Calculated properties

## LiGaTe2 (R3m)
PBE+D3(BJ) results
remark: doubtful
density of states within about 0.2 eV of the Fermi energy: 0.039 states/eV per atom